Task: estimate the r2SCAN+SOC result for S2Sb (space group #12).
Answer: valence spin splitting 0.00 meV, valence spin splitting coefficient α 0.00 eV Å, conduction spin splitting 0.00 meV and conduction spin splitting coefficient α 0.00 eV Å